Simulation summary

MACE-MPA-0 (machine-learned potential) predicts that Cl substituting for O (next to 1 Be) in K2BeO2 (P21/c) (1 in 16) has a substitution energy of 1.33 eV.

MS2 gives a 2D slab of ZrS2 (R-3m) (2 layers) a hole conductivity effective mass (directional harmonic mean) of 0.287 mₑ.

HSE06+D3(BJ) gives a sheet of Ti2PSe2 (R-3m) (3 layers) a theoretical energy gap of 0.00 eV.

HSEsol gives a 2D slab of Si2Se (Cmcm) (2 layers) a theoretical lowest direct band-gap energy E_dir of 0.541 eV.

PET-MAD-S 1.6 (machine-learned potential) gives WTiSiGe3 (100) (C2) (6.3 Å film) a surface energy of 1.58 J m⁻².

HSE06 hybrid DFT gives HfVGa (100) (P4/nmm) (3.7 Å film) a theoretical energy gap of 0.00 eV.

DFT (PBEsol) predicts that the (001) surface of YCoAl2 (Cmcm) (14.0 Å film) has a theoretical energy gap of 0.00 eV.

HISS gives Fe5CoNi4 (101) (P4/m) (8.9 Å film) a theoretical energy gap of 0.00 eV.

DFT-LDA gives Hg_Ag in KAgF6 (R-3m) (1 in 4) a total spin magnetic moment of the cell of 1 μB and a maximum atom-resolved spin moment of 0.243 μB.

r2SCAN+D3(BJ) predicts that a 2D slab of BiIn2SbTe6 (Pm) (1 layer) (remark: doubtful) has an E_vac − E_VBM of 5.12 eV.

DFT-LDA predicts that MgZrNi2 (110) (Fm-3m) (4.4 Å film) has a work function φ of 3.90 eV.

HISS gives CsKAgSb (110) (Ama2) (10.2 Å film) an electron affinity (EA) of 1.28 eV.

DFT (PBEsol) gives Sn_Si (site 1 of 4) in SiO2 (P1) (1 in 16) a lattice parameter along the a axis of 4.967 Å, a b of 7.179 Å, a c lattice constant of 7.190 Å, an average nearest-neighbor distance at the 4-coordinate dopant site of 1.927 Å and a volumetric strain based on volume per atom of 2.337 %.

DFT (PBEsol) predicts that CaMg2CdTe2Se2 (I4/mmm) (remark: doubtful: the cell and its end members may not have kept one structure) has a ΔH_mix relative to CaMg2CdSe4 (I4/mmm) and CaMg2CdTe4 (I4/mmm) of 26.31 meV/atom.

DFT-LDA predicts that ordered Rb2Se0.5Te0.5 (11-20) (R-3m) (11.6 Å film) has a theoretical lowest direct band-gap energy E_dir of 1.255 eV.

r2SCAN+SOC predicts that Ag5Cu3 (100) (I4mm) (5.9 Å film) (remark: doubtful: it includes the strain energy of another functional's geometry) has a surface energy of 1.16 J m⁻².